Computed values

compound & space group & method & remark & result & experimental value \\
\hline
monoclinic CuAuSe$_3$ & C2/c, #15 & r²SCAN & - & compression modulus 18 GPa & - \\
monoclinic CsGaS$_3$ & P2$_1$/c, #14 & r²SCAN & - & volume per atom 29.8 Å³/atom & - \\
monoclinic Sr$_2$ScF$_7$(130) slab & P2$_1$/c, #14 & r²SCAN & - & surface formation energy 0.53 J m-2 & - \\
hexagonal HfSe & P$\bar{6}$m2, #187 & r²SCAN+rVV10 & - & volume per atom 19.1 Å³/atom & - \\
tetragonal Hf$_3$Tc$_2$In & P4/mmm, #123 & the bands' velocities (r²SCAN, with PBEsol's spin-orbit correction) & - & r2SCAN plasma frequency 3.68 eV & - \\
hexagonal KNbS$_2$ & P6$_3$/mmc, #194 & the Bethe-Salpeter equation (on r²SCAN's bands) & - & BSE binding energy of the lowest singlet exciton 0.108 eV; exciton singlet–triplet splitting 23.6 meV; first bright exciton's oscillator strength in its most strongly absorbed polarisation 2.5 per nm³; total oscillator strength of the first bright excitonic transition 1.65 per nm³; E(first non-dark singlet) − E(S$_1$) 0.000 meV; energy of the first bright exciton relative to the lowest singlet exciton 0.000 meV & - \\
cubic Rb$_2$LiTbCl$_6$ & Fm$\bar{3}$m, #225 & r²SCAN & - & compression modulus 24 GPa & - \\
tetragonal MgGeP$_2$ & I$\bar{4}$2d, #122 & r²SCAN & - & κ$_{ph}$,a (300 K, r2SCAN BTE) 22.58 W/m·K; lattice thermal conductivity along the b axis at 300 K (BTE, r2SCAN) 22.58 W/m·K; κ$_{ph}$ ∥ c (300 K, BTE, r2SCAN) 25.82 W/m·K; r2SCAN BTE mean free path Λ$_{50}$ at 50% thermal conductivity accumulation at 300 K 195.8 nm; directionally averaged lattice thermal conductivity κ$_l$ at 300 K for a monoisotopic composition (Peierls–Boltzmann equation, r2SCAN) 24.99 W/m·K; four-phonon contribution to the total scattering rate of heat-carrying phonons at 300 K (BTE, r2SCAN) 6.3 % & - \\
tetragonal CaCd$_2$ZnSe$_4$ & I$\bar{4}$2m, #121 & HSE06 & - & calculated electronic band gap 2.23 eV & - \\
monoclinic Sn$_2$WO$_5$ & P2$_1$/c, #14 & r²SCAN+rVV10 & - & theoretical density 6.36 g/cm3; E$_{compound}$ − E$_{competing}$ phases 29 meV per atom; crystal binding energy relative to isolated atoms 5.59 eV atom⁻¹ & - \\
cubic GaNb$_3$N$_4$ & Pm$\bar{3}$m, #221 & PBEsol & - & modulus of rigidity (G) 58 GPa; E 164 GPa & - \\
L12 YIn$_3$ & - & linear response in r²SCAN & - & e-ph coupling parameter λ from the r²SCAN meta-GGA 0.51 & - \\
ZnPtF6 & R-3 & a fit to the RPA's screening (on r²SCAN's bands) & - & inverse screening length 1.40 Å⁻¹ & - \\
orthorhombic Tb$_3$ReB$_7$ & Cmcm, #63 & r²SCAN & 4f levels left out & calculated electronic band gap 0.00 eV & - \\
triclinic Cu$_3$Ta$_2$O$_8$ & P$\bar{1}$, #2 & r²SCAN & - & total magnetic moment per atom 0.00 Bohr magnetons per atom & - \\
arsenopyrite-type RuSbTe & - & HSE06 & - & calculated minimum direct band gap 1.57 eV; calculated band-gap energy (incl. SOC) 1.43 eV & band gap = 0.5 eV \\